Task: estimate the PET-OMAD-S (machine-learned potential) result for Ti7Au [P4/mmm] (remark: doubtful: it relaxed to a cell whose proportions differ from the given one's by over 8%; without LO-TO splitting).
Answer: highest optical phonon frequency at Γ 250 cm⁻¹

Task: estimate the DFT (PBEsol) result for rhombohedral Mg₃ZnSe₄ [R-3m] (at 10 GPa) (remark: without LO-TO splitting).
Answer: highest optical phonon frequency at Γ 368 cm⁻¹

Q: What does PET-MAD-S 1.6 (machine-learned potential) give for hexagonal Ta₂CdC [P6₃/mmc] (remark: without LO-TO splitting)?
A: The highest optical phonon frequency at Γ is 646 cm⁻¹.

Q: What does DFT (PBEsol) give for orthorhombic NbRuIrCu [Pmmm] (remark: without LO-TO splitting)?
A: The highest optical phonon frequency at Γ is 227 cm⁻¹.

Q: What does PET-OMAD-S (machine-learned potential) give for rhombohedral SnZrI₆ [R-3] (remark: without LO-TO splitting)?
A: The highest optical phonon frequency at Γ is 160 cm⁻¹.

Q: What does MACE-MPA-0+D3(BJ) (machine-learned potential) give for InGaO3 [Cmc21] (+1.5% uniaxial strain along [100], other dimensions held) (remark: without LO-TO splitting)?
A: The highest optical phonon frequency at Γ is 658 cm⁻¹.

Q: What does DFT (PBEsol) give for trigonal Lu₂AuCuGe₂ [P3m1] (remark: without LO-TO splitting)?
A: The highest optical phonon frequency at Γ is 214 cm⁻¹.

Q: What does r2SCAN+rVV10 give for trigonal W₃SSe₅ [P3m1] (remark: without LO-TO splitting)?
A: The highest optical phonon frequency at Γ is 364 cm⁻¹.

Task: estimate the PET-OMat-S (machine-learned potential) result for rhombohedral In₂CoNiSb₂ [R3m] (remark: without LO-TO splitting).
Answer: highest optical phonon frequency at Γ 187 cm⁻¹

Q: What does DFT (PBEsol) give for NbRuNiAl [F-43m] (remark: without LO-TO splitting)?
A: The highest optical phonon frequency at Γ is 299 cm⁻¹.

Task: estimate the HSE03 result for orthorhombic CrRh [Pmma] (remark: without LO-TO splitting).
Answer: highest optical phonon frequency at Γ 265 cm⁻¹

Task: estimate the DFT (PBEsol) result for monoclinic MgCd₂Se₂Te [Cm] (remark: without LO-TO splitting).
Answer: highest optical phonon frequency at Γ 276 cm⁻¹

Task: estimate the DFT (r2SCAN) result for tetragonal VRuCo₂ [P4/mmm] (remark: without LO-TO splitting).
Answer: highest optical phonon frequency at Γ 246 cm⁻¹

Task: estimate the DFT (r2SCAN) result for YNiC2 [Amm2] (remark: without LO-TO splitting).
Answer: highest optical phonon frequency at Γ 1364 cm⁻¹

Q: What does DFT (r2SCAN) give for L12 TiPd₃ (-0.75% biaxial strain in the (111) plane) (remark: without LO-TO splitting)?
A: The highest optical phonon frequency at Γ is 226 cm⁻¹.

Task: estimate the PET-OMAD-S (machine-learned potential) result for tetragonal RuSn₂ [I4/mcm] (-1% biaxial strain in the (110) plane) (remark: without LO-TO splitting).
Answer: highest optical phonon frequency at Γ 242 cm⁻¹